Calculated properties

At the r2SCAN level, Ni substituting for Si at the asymmetric 104° grain boundary (2 -3 5)/(-1 0 -1) in MnP-type NiSi (antisite coverage 1.58 atoms/nm², most stable arrangement identified) (remark: not checked against measurements; may depend on the cell's size) shows a segregation energy from a substitutional site in bulk NiSi (negative if bound) (mean per antisite atom) of -1.91 eV.